First-principles data

Calculations on SnGe3SSe3 (Pmm2) with PET-OMat-S (machine-learned potential) yield a lowest optical-branch frequency at the BZ center (negative for an imaginary mode) of -131.5 cm-1.
Calculations on CHg$_{4}$I$_{4}$ (I4/mmm, no. 139) with SevenNet-l3i5 (machine-learned potential) yield a lowest optical-branch frequency at the BZ center (negative for an imaginary mode) of -211.8 cm-1.
With DFT-PBEsol, we obtain for Al$_{2}$Ga$_{3}$InP$_{6}$ (P$\bar{4}$m2, no. 115) ((110) biaxial strain, ε = -1%) a lowest optical-branch frequency at the BZ center (negative for an imaginary mode) of 59.22 cm-1.
Calculations on aluminum nitride ((10$\bar{1}$0) biaxial strain, ε = +0.8%) with DFT (LDA) yield a lowest optical-branch frequency at the BZ center (negative for an imaginary mode) of 238.7 cm-1 and an average ε$_{∞}$ of 4.440. In the lab, unstrained AlN (P63mc) shows an electronic permittivity of 4.6.
Calculations on Al$_{5}$Mo$_{3}$Ru$_{3}$ (Cm, no. 8) with PET-OMat-S (machine-learned potential) yield a lowest optical-branch frequency at the BZ center (negative for an imaginary mode) of 83.30 cm-1.
With DFT-PBEsol, we obtain for HgTe$_{2}$Zn (R3m, no. 160) a lowest optical-branch frequency at the BZ center (negative for an imaginary mode) of 27.36 cm-1.
Calculations on hcp magnesium metal ((0001) biaxial strain, ε = +2%) with EAM (force field) yield a lowest optical-branch frequency at the BZ center (negative for an imaginary mode) of 156.6 cm-1.
Calculations on nickel monosulfide (P4$_{2}$/mmc, no. 131) with DFT-PBEsol yield a lowest optical-branch frequency at the BZ center (negative for an imaginary mode) of 147.9 cm-1.
Calculations on In2GaN3 (P-3m1) (+2.25% biaxial strain in the (10-10) plane, other dimensions held) with PET-OMAD-S (machine-learned potential) yield a lowest optical-branch frequency at the BZ center (negative for an imaginary mode) of -91.18 cm-1.
Calculations on ZrTiPd2Sn2 (P-4m2) (at 2 GPa) with PET-MAD-S 1.6 (machine-learned potential) yield a lowest optical-branch frequency at the BZ center (negative for an imaginary mode) of 99.48 cm-1.
Calculations on Al$_{2}$BLaO$_{6}$ (R32, no. 155) with MACE-MPA-0 (machine-learned potential) yield a lowest optical-branch frequency at the BZ center (negative for an imaginary mode) of 52.86 cm-1.
Calculations on zinc germanium nitride (R3m, no. 160) (under uniaxial strain of +2% in the [0001] direction) with DFT-PBEsol yield a lowest optical-branch frequency at the BZ center (negative for an imaginary mode) of 120.5 cm-1.
With SevenNet-l3i5+D3(BJ) (machine-learned potential), we obtain for In$_{2}$NP (Pmc2$_{1}$, no. 26) ([100] axis strained by +2%, remaining dimensions unchanged) a lowest optical-branch frequency at the BZ center (negative for an imaginary mode) of 60.29 cm-1.
Calculations on zinc-blende cuprous chloride (F$\bar{4}$3m, no. 216) (under uniaxial strain of +2% in the [001] direction) with GFN1-xTB (tight binding) yield a lowest optical-branch frequency at the BZ center (negative for an imaginary mode) of 214.8 cm-1.
Calculations on MgO$_{2}$Zn (R$\bar{3}$m, no. 166) ((0001) biaxial strain, ε = -1.5%) with DFT (LDA) yield a lowest optical-branch frequency at the BZ center (negative for an imaginary mode) of 178.0 cm-1.
With DFT-PBE, we obtain for h-magnesia a lowest optical-branch frequency at the BZ center (negative for an imaginary mode) of 287.5 cm-1 and an average ε$_{∞}$ of 2.977. Experimentally, MgO (Fm-3m) has an electronic permittivity of 3 (square of refractive index).
Calculations on HfO$_{5}$W (Pmma, no. 51) with DFT-PBEsol (remark: doubtful) yield a lowest optical-branch frequency at the BZ center (negative for an imaginary mode) of -219.1 cm-1.
Calculations on NbP$_{2}$Ta (Imm2, no. 44) with DFT-PBEsol yield a lowest optical-branch frequency at the BZ center (negative for an imaginary mode) of 163.2 cm-1.
Calculations on tetramanganese nitride (P$\bar{4}$3m, no. 215) with DFT (LDA) yield a lowest optical-branch frequency at the BZ center (negative for an imaginary mode) of 93.08 cm-1.
With PET-OMAD-S (machine-learned potential), we obtain for Cl$_{3}$InNa$_{2}$ (P$\bar{3}$m1, no. 164) a lowest optical-branch frequency at the BZ center (negative for an imaginary mode) of 48.21 cm-1.
With PET-MAD-S 1.6 (machine-learned potential), we obtain for AuCuPt$_{2}$ (Fm$\bar{3}$m, no. 225) a lowest optical-branch frequency at the BZ center (negative for an imaginary mode) of 93.86 cm-1.
With MACE-MPA-0+D3(BJ) (machine-learned potential), we obtain for Ga$_{2}$SSe (R3m, no. 160) a lowest optical-branch frequency at the BZ center (negative for an imaginary mode) of 66.02 cm-1.
Calculations on O$_{4}$SiSn (Cmmm, no. 65) (at the lattice parameters of SnGeO$_{4}$) with CHGNet 0.3.0 (machine-learned potential) yield a lowest optical-branch frequency at the BZ center (negative for an imaginary mode) of 120.1 cm-1.
With DFT-PBE, we obtain for ScGa2AlO6 (R3) a lowest optical-branch frequency at the BZ center (negative for an imaginary mode) of 172.1 cm-1, an average ε$_{∞}$ of 4.284, an isotropically averaged refractive index n(λ → ∞) of 2.070 and a Δn (n$_{e}$ − n$_{o}$) of -0.049.
With DFT-PBEsol, we obtain for Y2ScAlO6 (P-6m2) (+1% biaxial strain in the (0001) plane, other dimensions held) a lowest optical-branch frequency at the BZ center (negative for an imaginary mode) of 101.2 cm-1.
Calculations on niobium phosphide (P6$_{3}$/mmc, no. 194) with DFT-PBE yield a lowest optical-branch frequency at the BZ center (negative for an imaginary mode) of 151.9 cm-1.
Calculations on Al$_{2}$CS (P3m1, no. 156) with PBEsol+D3 yield a lowest optical-branch frequency at the BZ center (negative for an imaginary mode) of 145.0 cm-1.
Calculations on ruthenium monosilicide (P2$_{1}$3, no. 198) (at the lattice parameters of CoSi) with SevenNet-0 (machine-learned potential) yield a lowest optical-branch frequency at the BZ center (negative for an imaginary mode) of 161.6 cm-1.
Calculations on Au3Sb (Pmm2) with DFT-PBEsol yield a lowest optical-branch frequency at the BZ center (negative for an imaginary mode) of 34.86 cm-1.
With DFT-PBEsol, we obtain for BaClNSr (R3m, no. 160) (at the lattice parameters of BaSrNBr) a lowest optical-branch frequency at the BZ center (negative for an imaginary mode) of 71.68 cm-1.
With EDIP (force field), we obtain for 3C-SiC (F-43m) (+1.5% biaxial strain in the (001) plane, other dimensions held) a lowest optical-branch frequency at the BZ center (negative for an imaginary mode) of 1076 cm-1.
With PBE+D3(BJ), we obtain for titanium(IV) sulfide (P$\bar{3}$m1, no. 164) a lowest optical-branch frequency at the BZ center (negative for an imaginary mode) of 170.8 cm-1.